Simulation summary

r2SCAN run on t-ZrO2, Co(Zr) (remark: a lower state may be missing) finished: unpaired electrons (charge -4) = 1, unpaired electrons (charge -5) = 0.0